Simulation summary

We ran GLLB-SC on HfNH (space group F-43m) and found that its calculated E_g is 3.69 eV. When TaRhCoZn (110) (space group F-43m) (8.5 Å film) is calculated with r²SCAN, the calculated E_g is 0.00 eV. When TiNbVIr (110) (space group F-43m) (13.1 Å film) is calculated with HSE06, the calculated E_g is 0.00 eV. When TaMoSi (100) (space group Pnma) (3.4 Å film) is calculated with PBEsol+DMFT, the calculated E_g is 0.00 eV. When the (100) surface of CuTa2O6 (space group P-1) (7.3 Å film) is calculated with HSEsol (remark: not the ground state), the calculated E_g is 3.17 eV. When bulk CuTa2O6 (phase not stated) is measured, the band gap is 2.4 eV. When Cs4MgAsP (space group R3m) is calculated with r²SCAN, the calculated E_g is 0.76 eV. When CrPdAs (space group Pnma) is calculated with r²SCAN+rVV10, the calculated E_g is 0.00 eV. We ran HSE12s on VHfNbC3 (11-20) (space group P3m1) (9.4 Å film) and found that its calculated E_g is 0.00 eV. We ran PBEsol+DMFT on CoPt2Ni (100) (space group I4/mmm) (3.8 Å film) and found that its calculated E_g is 0.00 eV. When PbSnTe2 (space group R3m) is calculated with LDA, the calculated E_g is 0.38 eV. We ran HSE06 on the (10-10) surface of D019 Ti3In (space group P63/mmc) (5.1 Å film) and found that its calculated E_g is 0.00 eV. We ran HSE06 on the (100) surface of Nb4Au (space group C2/m) (13.4 Å film) and found that its calculated E_g is 0.00 eV.